{"formula": "α-Li2IrO3", "case": "(010) surface plane, 12.6 Å slab", "xc": "PBEsol", "ionization energy [eV]": 5.23}
{"formula": "InGa3N2As2", "sg": "R3m", "case": "O substituting for N (next to 4 Ga), 25% O", "xc": "HSE06", "computed gap between filled and empty levels [eV]": 0.000}
{"formula": "tetragonal V2MoCr", "sg": "P4/mmm", "xc": "SevenNet-0 (machine-learned potential)", "elastic constant C11 [GPa]": 321.1, "elastic constant C12 [GPa]": 205.8, "elastic constant C13 [GPa]": 200.6, "elastic constant C33 [GPa]": 297.9, "elastic constant C44 [GPa]": -50.74}
{"formula": "Ti2WC2", "sg": "R3m", "case": "Nb substituting for Ti (3-fold site), 1 in 14", "xc": "PBEsol", "density of states within about 0.4 eV of the Fermi level [states/eV per atom]": 0.323}
{"formula": "tetragonal Ir4Cu", "sg": "I4/m", "case": "Ag substitutional on Ir (Ag_Ir), with 25% silver", "xc": "r2SCAN+rVV10", "density of states within about 0.4 eV of the Fermi level [states/eV per atom]": 0.939}
{"formula": "monoclinic La5NO2SeS3", "sg": "Cm", "xc": "SevenNet-0 (machine-learned potential)", "formation energy [eV/atom]": -2.51}
{"formula": "tetragonal Mg14InGa", "sg": "P4/mmm", "case": "Li substitutional on Ga (Li_Ga), substitution level 1/4", "xc": "HSE06", "remark": "doubtful", "density of states within about 0.4 eV of the Fermi level [states/eV per atom]": 0.342}
{"formula": "tetragonal CoSn4", "sg": "P4/nbm", "xc": "r2SCAN", "density of states within about 0.2 eV of the Fermi level [states/eV per atom]": 0.396}